Simulation summary

Formula	Symmetry	Case	Theory	Remark	Result
single gas-phase pair of neutral Mg and Se atoms	-	sign convention: + for a positive Se end, state: lowest found	scalar-relativistic r²SCAN	-	dipole moment at a separation of 1.8 Å -6.16 D; dipole moment at a separation of 2 Å -6.84 D; dipole moment at a separation of 2.2 Å -7.30 D
gas-phase ligand exchange NiCp2 + AlCl3 → NiCpCl + AlCpCl2	-	-	ωB97M-V//ωB97X-D3(BJ)	not checked against measurements	TS enthalpy at 298 K vs. separated reactants (triplet path, step 1 of 2) -27.7 kJ mol⁻¹
amorphous InGaZnO4 quenched at 270 K/ps	-	Zn atom (bonded to 4 O; 3.45 Å from the defect) at an O vacancy (charge 0; the missing O was bonded to 1 In, 1 Ga and 1 Zn; nearest metals Ga at 1.6 Å, In at 2.4 Å, Zn at 2.5 Å, Zn at 2.8 Å and In at 3.0 Å)	HSE06 on r²SCAN geometries	such values missed their lab check; a learned potential made the glass; it may ionize in a larger cell; the sign means little, as η is near 1	⁶⁷Zn quadrupolar coupling constant C_Q -27.0 MHz
(10-10) face of AlN whose topmost Al atoms each carry one NH2 and whose topmost N atoms each carry one H	-	band of the symmetric N-H stretch of weakly hydrogen-bonded NH2 bonded to Al and Hf (one mode per cell) at the reacting site after the step N-H* + Hf(NEtMe)4 → N-Hf(NEtMe)3* + HNEtMe, 0.9 nm² supercell	rev-vdW-DF2	the product may have lower forms	harmonic frequency 3259 cm-1
tetragonal (P42/nmc) ZrO2 co-doped with 3.12 at.% Zn and 3.12 at.% Mo (cation basis)	-	unstressed, disorder represented by a single Zr30ZnMoO64 quasirandom cell	r²SCAN+rVV10	-	effective CN of Zn 4.6; average bond length of Zn 2.065 angstrom; effective CN of Zr 6.6; average bond length of Zr 2.150 angstrom; effective CN of Mo 4.0; average bond length of Mo 1.803 angstrom
single F adatom on the Ru(0001) surface	-	-	transition-state theory on r²SCAN+rVV10	this method missed its lab check on barriers; the program warned about an electronic state; only a scale, as the barrier is under 3 kT	rate constant k_hop(100 °C) per path, easiest direction 1.8e+11 s⁻¹; rate constant k_hop(250 °C) per path, easiest direction 4.2e+11 s⁻¹; rate constant k_hop(400 °C) per path, easiest direction 6.7e+11 s⁻¹
O diffusion along the Σ3 (110) twist grain boundary in bcc Mo	-	-	PBEsol	the same calculation in r2SCAN missed its lab check	E(substitutional O) − E(most stable O state there) 1.23 eV; relative energy of interstitial O, referenced to the most stable O state there 0.00 eV
[Ru(NH3)(H2O)5]⁴⁺ ion in water	-	S = 1 state in an octahedral environment	ωB97M-V/SMD//B3LYP-D4 with no outer waters	-	Wiberg bond order between ruthenium and the ammonia nitrogen 0.57; lowest Ru–OH2 Wiberg bond index 0.38; max. WBI(Ru–OH2) 0.52
a-InGaZnO (In:Ga:Zn = 2:1:3)	-	In atom (neighbours O at 2.06, 2.10, 2.15, 2.18 and 2.21 Å; nearest metal Zn at 3.07 Å; 4.63 Å from the defect) at an O vacancy holding one H (charge 0; as H on metal; the missing O was bonded to 2 In and 2 Zn; nearest metals Zn at 1.9 Å, In at 2.0 Å, Zn at 2.0 Å, In at 2.5 Å and In at 3.5 Å)	HSE06 on r²SCAN geometries	a learned potential made the glass; it may ionize in a larger cell; this form is never the stable one in HSE06	integrated s spin density within the atom's PAW sphere 0.003 electrons; l = 1 projected spin population in the atom's PAW augmentation sphere 0.000 electrons; atomic d spin population ρ_d within the PAW radius 0.000 electrons
F⁻-induced rupture of the Si–Si bond in the model silicon cluster Si(SiH3)(OH)2-SiH3 in water with NH4⁺ present	-	associative alternative to the most favorable pathway found, 1 M etchant as a preformed complex, 3 added explicit waters	LC-ωPBE-D3(BJ)/SMD//B3LYP-D4	this method missed its lab check	ΔG‡ at 25 °C (maximum rise in G from the reactants or any prior minimum) 67.2 kJ mol⁻¹
Ta(C2H4)Cl4 on Al-terminated Al3Ta(110)	-	-	optB88-vdW//rev-vdW-DF2	the same calculation in rev-vdW-DF2 missed its lab check	ΔE_form (ref. Ta(s), CH4(g), HCl(g), H2(g)) -3.80 eV
reaction Ti(N(CH3)2)2* → Ti(N(CH3)2)* + N(CH3)2* on Si-terminated TiSi(210) (axes b < c < a)	-	-	RPBE//rev-vdW-DF2	the saddle has no imaginary mode on a rigid slab; the top lies below the separated reactants or products	E_TS − E_IS, with the adsorbed reactant as initial state 0.91 eV
wurtzite ZnO with Na on 4.17% of the cation sites and Al on 4.17% of the cation sites	-	stress-free, one quasi-random Zn44Na2Al2O48 cell, single domain	HSE06	not checked against measurements	elastic tensor component C11 206 GPa; elastic tensor component C12 115 GPa; elastic tensor component C13 100 GPa; elastic tensor component C33 209 GPa; elastic tensor component C44 43 GPa
rutile germanium oxide	No. 136	vacancy–F defect pair (VGe–FO), charge -2, spin 1/2, about Cs symmetry, nucleus: Ge with 6 O at 1.74 to 1.97 Å, 1.91 Å from the atom with the most spin	HSE06	the isotropic part lacks core polarization	isotropic component of the germanium-73 hyperfine tensor 10.3 MHz; uniaxial part (A∥ − A_iso)/2 of the Ge-73 hyperfine tensor 0.34 MHz
orthorhombic Sc3RuC4	No. 71	relaxed using the r2SCAN functional, a the shortest axis and c the longest	LAK	the lattice has imaginary phonons at 295 K in one or more functionals	ρλ along the a axis at constant λ 20.0 ×10⁻¹⁶ Ω m²; ρλ along the b axis at constant λ 13.7 ×10⁻¹⁶ Ω m²; product of bulk resistivity and electron mean free path for current along c, with constant mean free path 74.2 ×10⁻¹⁶ Ω m²; resistivity-mean free path product ρλ in the constant-λ approximation (from the orientationally averaged conductivity) 22.0 ×10⁻¹⁶ Ω m²
In-Zn-O in the amorphous phase (In:Zn at. ratio 1:1)	-	O atom (bonded to 2 In and 2 Zn at 2.03 to 2.34 Å), melt-quench model no. 2, without defects	r²SCAN with semicore states	such values missed their lab check; a learned potential made the glass	¹⁷O quadrupole coupling constant (C_Q) 4.21 MHz